With PBEsol on HSE06 geometries, we obtain for Ge at the Zr position adjacent to Hf at the Zr position in monoclinic zirconium dioxide [P21/c] (charge -1, spin 1/2, about C1 symmetry, nucleus: Zr with 7 O at 2.04 to 2.28 Å, 3.65 Å from the atom with the most spin) (remark: this charge is never the stable one) a quadrupole interaction constant eQV_zz/h for zirconium-91 of -21.0 MHz and a net unpaired spin inside the atomic Voronoi polyhedron of 0.014 electrons.
Calculations on Cr on Hf's site in HfZrO4 [Pc] (polar orthorhombic phase, Hf and Zr in alternate (001) planes, charge 0, spin 1, about C1 symmetry, nucleus: Zr with 7 O at 2.04 to 2.33 Å, 3.34 Å from the atom with the most spin) with DD-PBE0 on HSE06 geometries (remark: not checked against measurements) yield a quadrupole interaction constant eQV_zz/h for zirconium-91 of 22.0 MHz.